DFT results

crystal	symmetry	theory	ΘD (elastic) [K]
Cs2CdAsH	P21/m	PBEsol	132.4
monoclinic PdFe₅Pt	Cm, No. 8	EAM (force field)	380.4
orthorhombic V₂MoMn	Pmma, No. 51	r2SCAN	504.6
orthorhombic Ba₂Sr₂PBr₅	Immm, No. 71	MACE-MPA-0+D3(BJ) (machine-learned potential)	192.6